Simulation summary

orthorhombic Cu$_{18}$Au$_{6}$TlTe in Amm2, No. 38 by r2SCAN → highest Γ-point phonon frequency without LO–TO splitting 215 cm-1
CsTh2Te3 in P-3m1 by r2SCAN → highest Γ-point phonon frequency without LO–TO splitting 166 cm-1